MoCp(CO) adsorbed on Mo(111) was studied in optB88-vdW//rev-vdW-DF2 (remark: the same calculation in rev-vdW-DF2 missed its lab check), where its E_f (vs. Mo(s), CH4(g), H2O(g), H2(g)) equals 4.57 eV. Within r2SCAN+rVV10//rev-vdW-DF2, SiH2CH3 on Si-terminated CoSi2(111) (remark: the same calculation in rev-vdW-DF2 missed its lab check) is found to have a ΔE_form with CH4, SiH4 and H2 gases as the energy reference of -0.75 eV. CNC(CH2)NC adsorbed on O-precovered Ru(0001) with 9.8 O atoms per nm² (supercell area of 1.02 nm²) was studied in RPBE//rev-vdW-DF2 (remark: the same calculation in rev-vdW-DF2 missed its lab check on clean surfaces), where its ΔE_form with CH4, NH3 and H2 gases as the energy reference equals 8.61 eV and its ΔE_ads relative to the clean surface (positive = weaker adsorption) equals 1.20 eV. cyclo[CCCH2CH2CCH(O)CH2CH2] adsorbed on Ir(211) was studied in RPBE//rev-vdW-DF2 (remark: the same calculation in rev-vdW-DF2 missed its lab check), where its ΔE_form with H2O, CH4 and H2 gases as the energy reference equals 10.31 eV. interstitial F in amorphous In-Ga-Zn oxide (In:Ga:Zn = 4:2:3) (at a site where it rests at charge -1 as a fluoride ion, with F bonded to Zn at 2.04 Å, In at 2.13 Å, Fermi level at the conduction band minimum, against ½F2) was studied in HSE (remark: a learned potential made the glass; not checked against measurements; one site in one model), where its charged-state formation energy (q = -1) equals -2.93 eV. Within r²SCAN, a vacant O site near the interface of (001)-oriented monoclinic HfO2 on amorphous SiO2 (6.2 Å into the amorphous SiO2 from interface 2, at a site bonded to 2 Si, Fermi level at the VBM of monoclinic HfO2, against O2 molecules) (remark: one site in one model; not checked against measurements) is found to have a ΔHf (q = 0) of 5.70 eV. a-InGaZnO4:Cl_i (position occupied in the -1 charge state by chloride, with bond distances of 2.35 Å (Zn–Cl) and 2.49 Å (In–Cl), εF at the CBM, Cl chemical potential taken from ½Cl2) was studied in HSE06 (relaxed in HSE06) (remark: a learned potential made the glass; not checked against measurements; one site in one model), where its charged-state formation energy (q = -1) equals -1.03 eV. Within r2SCAN+rVV10//rev-vdW-DF2, RhHCl2/RhAl(110) with mixed Al/Rh termination (remark: the same calculation in rev-vdW-DF2 missed its lab check) is found to have a formation energy with Rh(s), HCl(g) and H2(g) as reference states of -2.13 eV.